At the r²SCAN shifted to the HSE06 gap level, BaMg2FeH8 (P-3m1) shows a n∞ of 1.95, a clamped-ion dielectric permittivity ε(∞) of 3.79, an index of refraction at 589 nm of 1.99, a birefringence in the long-wavelength limit of 0.015, an optical anisotropy Δn (589 nm) of 0.014 and an Abbe number (νd) of 29.
At the DFT (r2SCAN) level, Sc3ZrO (Cm) shows a density of states at the Fermi energy of 0.59 per eV per atom.
According to DFT (r2SCAN), Sc8Ni2In (C2/m) has a ρλ along the worst axis of 105 ×10⁻¹⁶ Ω m².
At the DFT (r2SCAN) level, ZrIrPdZn (I-4m2) shows a Zn 3d PDOS per atom integrated over occupied states of 10 and a zinc 3d band centre (filled states only, Fermi level at zero) of -7.40 eV.
At the DFT (r2SCAN) level, HoCr2Al20 (Fd-3m) (remark: 4f moments left out) shows a d ln M/d ln V of 3.09 and a bulk modulus B of 93.8 GPa.
At the r²SCAN+U level, MgNi2O4 (Cmcm) shows a partial DOS of Ni 3d states at EF per eV and Ni atom of 0.22 and a partial DOS of O 2p states at EF per eV and O atom of 0.21.
According to hybrid DFT (HSE06), Sc6ZrSe8 (Fm-3m) has a calculated energy gap of 0.00 eV.
At the r²SCAN+rVV10 level, Si(SO4)2 (C2/m) shows an electron DOS effective mass of 0.70 m₀, an effective DOS Nc (T = 300 K) of 1.5e+19 cm⁻³, an energy separation between the two lowest conduction bands of 2.42 eV, a hole effective mass of 3.7 m₀, a hole density-of-states effective mass of 4.4 m₀ and a valence-band effective DOS at 300 K of 2.3e+20 cm⁻³.
At the DFT (r2SCAN) level, Bi2Ti2O7 (Fd-3m) shows a Bi 6s PDOS per atom integrated over occupied states of 1.8, a DOS-weighted average of E − E_VBM over occupied Bi 6s states of -7.94 eV, a Bi 6p PDOS per atom integrated over occupied states of 1.2, a DOS-weighted average of E − E_VBM over occupied Bi 6p states of -3.91 eV, a Ti 3d PDOS per atom integrated over occupied states of 1.9 and a DOS-weighted average of E − E_VBM over occupied Ti 3d states of -3.00 eV.
At the r²SCAN+rVV10 shifted to the HSE06 gap level, C4H12ORe (C2/c) shows an index of refraction at 589 nm approximately perpendicular to the bc-plane of 1.79, a n(589 nm) at 6° from c of 1.80 and an index of refraction for b-polarized light (589 nm) of 1.83.
At the DFT (r2SCAN) level, Nb3SiN (Cmcm) shows a shear elastic modulus of 124 GPa, a modulus of elasticity of 317 GPa, a Poisson ratio (ν) of 0.28, a ρ_calc of 7.56 g/cm³, a bulk modulus B of 238 GPa and a universal anisotropic index of 0.23.
At the DFT (r2SCAN) level, β-PtO2 (Pnnm) shows a Bader partial charge averaged over Pt sites of 1.70 e and a Bader partial charge averaged over O sites of -0.85 e.